Simulation summary

Formula & Space group & Functional & Lightness in the CIE L*a*b* color space & CIE a* & CIELAB yellow-blue coordinate b* & Metric chroma C*ab \\
\hline
Ni3Pt4Si & I4/mmm & DFT-r2SCAN & 82 & 3 & 0.00 & 3 \\